According to r2SCAN, the Σ39 (752)[-111] symmetric tilt grain boundary in CsCl-type RhAl (remark: not checked against measurements) has an ideal work of separation of 2.87 J/m2. At the LAK on r2SCAN geometries level, an O atom (neighbours Ga at 1.87 Å (which has 4 O), Ga at 1.88 Å (3 O), Zn at 2.08 Å (4 O), Zn at 2.23 Å (5 O); 3.48 Å from the defect) at an O vacancy holding one H (charge 0; as H on metal; the missing O was bonded to 3 Ga; nearest metals Ga at 1.7 Å, Ga at 2.2 Å, Ga at 2.4 Å, Ga at 3.1 Å and Zn at 3.5 Å) in amorphous Ga-Zn-O with Ga:Zn = 5:1 (remark: a learned potential made the glass; this form is never the stable one in HSE06) shows a s-orbital spin population in the atom's PAW sphere of 0.010 electrons and a p-projected spin density integrated over the atomic PAW sphere of 0.058 electrons. At the CCSD(T)//ωB97X-D3(BJ) level, the gas-phase ion-pair formation e⁻ + GaMe2Br → GaMeBr⁺ + CH3⁻ + e⁻ (remark: not checked against measurements) shows a 0 K thermochemical threshold energy of 10.03 eV. According to r2SCAN, an O atom (bonded to 1 In, 1 Ga and 1 Zn; 2.63 Å from the defect) at an O vacancy holding one H (charge +1; as H on metal; the missing O was bonded to 1 In, 2 Ga and 1 Zn; nearest metals Ga at 1.8 Å, Zn at 2.0 Å, Ga at 2.3 Å, In at 2.6 Å and In at 3.3 Å) in amorphous In-Ga-Zn oxide (In:Ga:Zn = 2:1:3) (remark: such values missed their lab check; a learned potential made the glass; the sign means little, as η is near 1) has a nuclear quadrupole coupling constant C_Q of ¹⁷O of 4.84 MHz and a ηQ of 0.99. At the RPBE on rescaled rev-vdW-DF2 geometries level, tantalum replacing one host atom in the outermost plane of the ruthenium (0001) surface (remark: the same calculation in rev-vdW-DF2 missed its lab check on pure metals) shows a Ta-for-Ru substitution energy vs. solid tantalum and ruthenium of -0.89 eV and a segregation energy E_seg with respect to the same type of site at a depth of 4.2 Å (negative if this site is favoured) of -0.26 eV. According to r2SCAN ΔSCF, C_N in c-boron nitride (charge -1, atom: N with 4 B at 1.54 to 1.59 Å, 2.6 Å from the defect) (remark: such values missed their lab check) has a N 1s core-level shift relative to the perfect crystal of -0.83 eV, an initial-state component of the nitrogen 1s XPS chemical shift, referenced to the defect-free host of -0.82 eV and a core-hole screening component of the nitrogen 1s XPS chemical shift vs. the defect-free crystal of -0.01 eV. At the r2SCAN+rVV10 level, t-HfO₂:Sc (P42/nmc) with 6.25% Sc on the cation sublattice and 1.56% charge-compensating V_O on the O sublattice (polar-phase (001) in-plane lattice, ε∥ = -3%, this phase in its lowest-energy epitaxial orientation, single quasirandom Hf₃₀Sc₂O₆₃ supercell) (remark: not checked against measurements) shows a computed band gap Eg (counting any defect levels) of 4.48 eV. At the r2SCAN molecular dynamics level, the recoil ejection of SiCl from the surface of initially bare Si(100), with buckled dimers (p(2×2)), then modified (added HCl: 3.4 per nm²) (kick along the outward normal to the group SiCl as a whole, which has 3 Si-Si bonds to the surface and whose Si lies 1.95 Å below the highest atom, 1.18 nm² cell at 0 K, one trajectory after a recoil of 10.13 eV) shows a SiCl kinetic energy perpendicular to the surface at 111.53 fs of 1.02 eV and a SiCl kinetic energy perpendicular to the surface at 142.33 fs of 0.78 eV. At the r2SCAN+rVV10 level, calcium-doped ZrO₂ in the polar Pca2_1 phase, Ca on 3.12% of cation sites with compensating V_O on 1.56% of O sites (biaxially strained (+2%) (001) film, one Zr₃₁CaO₆₃ special quasi-random supercell, monodomain state, direction 1 the long axis and direction 3 the polar axis, with P measured from fluorite) (remark: not checked against measurements) shows a d33,f along the film normal of -6.21 pm/V. According to HSE06, an O vacancy with added H near the interface of Al2O3 on GaN(0001) (0.8 Å into the amorphous Al2O3 from interface 1, the Ga face, (0001), of GaN against Al2O3) (remark: one site in one model; a lower structure may be missing; the passivant doesn't stay bonded at the defect; includes a wider rearrangement of the stack; its depth differs with its charge; not checked against measurements) has a H BE w.r.t. isolated atom (Fermi level at GaN VB maximum, positive = bound) of 4.25 eV. At the transition-state theory on r2SCAN+rVV10 level, H2O adsorbed on a full inhibitor layer of hexanethiol (bound by HexSH → C6H13S* + ½ H2; 6.1 per nm²) on bare tungsten(110) (10 Pa gas pressure, 1.48 nm² cell) (remark: this method missed its lab check on layers' densities and losses; includes a rearrangement of the surface; the reference surface relaxed to a lower form) shows a base-10 logarithm of the equilibrium fractional coverage of the intact adsorbate at 250 °C, without reactions of -10.7. At the scalar-relativistic MP2 level, a two-atom system of uncharged Cu and Y in free space (lowest-lying state found, classical elastic scattering, repulsive part of the interaction, vs. relative kinetic energy) (remark: not checked against measurements; less sure, as one determinant describes the pair poorly) shows a momentum transfer cross-section σmt at a collision energy of 100 eV of 3.83 Å², a momentum transfer cross-section σmt at a collision energy of 300 eV of 2.42 Å², a momentum transfer cross-section σmt at a collision energy of 1000 eV of 1.38 Å² and a momentum transfer cross-section σmt at a collision energy of 3000 eV of 0.727 Å². According to rev-vdW-DF2//r2SCAN+rVV10, the removal of one surface atom as TaO2(g) on initially bare cubic TaN(100), after replacing 7.8 N per nm² by O (surface area of 0.77 nm² per cell) (remark: not checked against measurements; a rebuilt layer, which a real surface needn't reach; an upper bound; the starting surface has a lower form) has a removal energy at the easiest site found, with any ligands taken from the surface of 9.01 eV. At the PBE0-D3(BJ)//ωB97X-D3(BJ) level, the gas-phase dissociative electron attachment e⁻ + IrMe(CO)3 → Ir(CO)3⁻ + CH3 (remark: not checked against measurements) shows a 0 K thermochemical threshold energy of 0.15 eV. At the transition-state theory on optB88-vdW//r2SCAN+rVV10 level, the reaction OMe* + BuSH → SBu* + MeOH (BuSH = butanethiol) on α-cristobalite SiO₂(101) with a surface OCH₃ density of 4.9 nm⁻² (10 Pa gas pressure, 1.63 nm² cell) (remark: r2SCAN+rVV10 missed its lab check on sticking probabilities) shows a common logarithm of the net per-site reaction rate in s⁻¹ at 150 °C, competition from other reactions ignored of -18.8, a common logarithm of the net per-site reaction rate in s⁻¹ at 250 °C, competition from other reactions ignored of -15.5, a common logarithm of the net per-site reaction rate in s⁻¹ at 350 °C, competition from other reactions ignored of -13.3 and a common logarithm of the net per-site reaction rate in s⁻¹ at 450 °C, competition from other reactions ignored of -11.7. At the DD-RSH-CAM level, W_Al in α-alumina (R3̄c, #167) (remark: this charge state isn't settled) shows a nearest-neighbour W–O distance, charge state 0 of 2.04 angstrom, a W dopant offset from the lattice site at q = 0 of 0.01 angstrom, a nearest-neighbour W–O distance, charge state -1 of 2.11 angstrom, a W dopant offset from the lattice site at q = -1 of 0.15 angstrom, a nearest-neighbour W–O distance, charge state -2 of 2.11 angstrom and a W dopant offset from the lattice site at q = -2 of 0.09 angstrom. According to r2SCAN, beryllium-doped Hf₀.₅Zr₀.₅O₂ in the polar Pca2_1 phase, Be on 3.12% of cation sites with compensating V_O on 1.56% of O sites (biaxially strained (-2%) (111) film, one Zr₁₆Hf₁₅BeO₆₃ special quasi-random supercell, monodomain state, direction 1 the long axis and direction 3 the polar axis, with P measured from fluorite) (remark: not checked against measurements) has an e33 of -2.02 C/m2, an e31 of -2.02 C/m2, an e32 of -2.29 C/m2, an e15 of -0.64 C/m2 and an e24 of 0.56 C/m2. At the PBEsol level, monoclinic P21/c Hf₀.₅Zr₀.₅O₂ co-doped with Ca (6.25%) and W (6.25%) on the cation sublattice (zero external stress, random alloy modelled by one Hf₁₄Zr₁₄Ca₂W₂O₆₄ SQS) (remark: not checked against measurements) shows a mean electronic dielectric constant of 5.23. According to r2SCAN-D4//ωB97X-D3(BJ), the gas-phase dissociative electron attachment e⁻ + HfH(NMe2) → Hf(NMe2) + H⁻ (remark: not checked against measurements; the spin-orbit correction may lower a closed shell slightly too much) has a 0 K thermochemical threshold energy of 2.29 eV. At the HSE06 level, Taᵢ in orthorhombic disilicon dinitride oxide (Cmc2₁, #36) (remark: a lower state may be missing; a charge may not be stable; the carriers may be the host's own; this method missed its lab check) shows a most positive stable charge state of 4 e. At the r2SCAN+rVV10 level, hexagonal wurtzite AlN with compensating cation and N vacancies at sublattice site fractions of 4.17% and 4.17% respectively (unstressed, Al₄₆N₄₆ simulation cell, collective (uniform) polarization switching through a layered hexagonal intermediate structure) shows an average volume per cation in the transition-state structure of 19.70 Å^3, a c/a ratio at the transition state of 1.300 and a computed band gap Eg (at the transition state) of 1.92 eV. According to PBEsol, PdSi with an amorphous structure (generated by melt quenching) (remark: a learned potential made the glass) has a DOS(EF) of 0.33 states/(eV atom) and an energy above the Pnma crystal of 0.190 eV/atom. At the a collision-limit estimate on CCSD(T)//PBE0-D3(BJ) level, the gas-phase reaction [RhCl(PF3)2]2 → 2 RhCl(PF3)2 (remark: not checked against measurements) shows a maximum possible log10 k∞ at 200 °C, k∞ in s⁻¹ of -5.1, a maximum possible log10 k∞ at 300 °C, k∞ in s⁻¹ of -0.5 and a maximum possible log10 k∞ at 400 °C, k∞ in s⁻¹ of 2.8. At the B3LYP-D4/C-PCM level, the reaction of SiF₃-OPO(OH)₂ (phosphosilicate glass model cluster) with OH⁻ in water to break the Si–O bond (3 additional explicit water molecules, 1 M etchant, associative mechanism) (remark: this method missed its lab check) shows an increase in Gibbs energy at 25 °C across the pair of points setting the barrier in ωB97M-V of 28.8 kJ mol⁻¹.